First-principles data

beta-carborundum(110), 4.6 Å film, hydrogen-capped; DFT (PBEsol); ionization energy 5.23 eV
ordered W₀.₂₅Mo₀.₇₅N (space group #187), neutral N vacancy defect (VN) (next to 6 Mo), 32-atom cell; DFT (PBEsol); mean outward shift of the defect site's first shell of neighbours -0.004 Å; largest shift of a host atom 0.060 Å
hcp Ru (space group P63/mmc), neutral H interstitial, 36-atom cell; DFT (PBE); density of states within about 0.4 eV of the Fermi level 0.814 states/eV per atom
InAlO₃ (space group #155), Pb atom occupying an In lattice site (PbIn), 1 in 8; DFT-LDA; net spin moment of the cell 0.919 μB; largest spin moment on one atom 0.125 μB
NbCoPb(110) (space group #216), 10.6 Å film; DFT-LDA; electron affinity 4.52 eV
scheelite hafnium germanate(001), 10.6 Å film; r2SCAN meta-GGA; electron affinity 3.40 eV
CuAu-ordered GaP₀.₅As₀.₅ (space group #115), C atom occupying a P lattice site (CP), 1 in 8; MACE-MPA-0 (machine-learned potential); substitution energy 2.56 eV
CoNiGeSi(110) (space group #25), 6.8 Å film; SevenNet-0 (machine-learned potential); surface energy 0.75 J/m2
ordered In₀.₂₅Ga₀.₂₅Al₀.₅Sb(010) (space group #8), 4.4 Å film; LAK; ionization energy 5.07 eV
SrFeCO₂ (space group #123), N atom occupying a C lattice site (NC), 16.7% N; DFT (PBEsol); lattice constant a 3.967 Å; lattice constant c 3.596 Å; mean distance from the doped site to its 2 nearest neighbours 1.786 Å; change in volume per atom -0.618 %
ordered Zr₀.₂₅Ti₁.₇₅N (space group #38), neutral N vacancy defect (VN) (site 1 of 3), 24-atom cell; r2SCAN meta-GGA; density of states within about 0.4 eV of the Fermi level 0.578 states/eV per atom
In₂NP(110) (space group #26), 6.6 Å film; DFT (PBEsol); ionization energy 5.33 eV